With r²SCAN, we obtain for Al₂TeO₆ (#58) a number of 3p electrons per aluminum atom in filled states of 0.7, a normalized first moment of the occupied Al 3p projected density of states about the VBM of -4.18 eV, a number of 5s electrons per tellurium atom in filled states of 0.7, a normalized first moment of the occupied Te 5s projected density of states about the VBM of -9.72 eV, a number of 5p electrons per tellurium atom in filled states of 1.3 and a normalized first moment of the occupied Te 5p projected density of states about the VBM of -5.72 eV.
Calculations on TaCo₃ (#139) with r²SCAN yield an ωp of 3.26 eV, a Fermi-surface rms average of vF of 3.40 ×10⁵ m/s, a resistivity–mean free path product (ρλ) of 18.8 ×10⁻¹⁶ Ω m², a lowest Drude plasma frequency of 2.94 eV, a largest intraband plasma frequency of 3.41 eV and a resistivity scaling figure of merit ρλ for the best axis of 18.6 ×10⁻¹⁶ Ω m².